compound & space group & system & method & remark & work function [eV] \\
\hline
SnAs (tin arsenide) & P6_3/mmc & (10-10) slab, thickness t = 3.4 Å & PBEsol+D3(BJ) & doubtful & 4.54 \\